DFT results

Task: estimate the r2SCAN result for an O atom (bonded to 3 In and 1 Zn; 3.36 Å from the defect) at an O vacancy holding one H (charge +1; as H on metal; the missing O was bonded to 4 In; nearest metals In at 2.1 Å, In at 2.2 Å, In at 2.2 Å, In at 2.4 Å and Zn at 3.5 Å) in amorphous ternary oxide containing indium and zinc in a mole ratio of 1 to 1 (remark: such values missed their lab check; a learned potential made the glass).
Answer: quadrupole coupling C_Q of ¹⁷O -3.81 MHz and field-gradient asymmetry η 0.62